Simulation summary

NiCo2Ir, (11-20)-oriented film, about 8 Å thick, with Ru for the outermost Co / DFT-HSE06 / DOS near E_F (about ±0.2 eV) 0.222 states/eV per atom / spin polarisation of the electronic states near the Fermi level 6.09 % / highest spin magnetic moment among all atomic sites 2.247 Bohr magnetons
Ti4HfC5 in No. 12 / HISS / DOS near E_F (about ±0.2 eV) 0.084 states/eV per atom
CuNiLa2Ge2(11-20) slab in No. 187, 4.2 Å film / DFT-r2SCAN / DOS near E_F (about ±0.2 eV) 0.932 states/eV per atom
padmaite (BiPdSe), (001) face, 12.8 Å film / r2SCAN+SOC / DOS near E_F (about ±0.2 eV) 0.400 states/eV per atom